Computed values

compound & system & theory & remark & harmonic normal-mode frequency [cm-1] & ν̃_harm with H replaced by ²H [cm-1] \\
\hline
Q³ α-cristobalite SiO$_{2}$(101) surface (4.9 SiOH nm⁻²) & band of the antisymmetric Hf-Cl stretch of Cl bonded to Hf (one mode per cell) at the reacting site after the step Ge-O-H* + HfCl4 → Ge-O-HfCl3* + HCl (earlier: GeCl4 binds at O-H and loses Cl as HCl, then H2O replaces the grafted group's Cl with OH, releasing HCl (three times)), 1.6 nm² cell & r2SCAN+rVV10 & such values missed their lab check in r2SCAN+rVV10; the product may have lower forms; less sure, as it couples to atoms that were held & 308 & 304 \\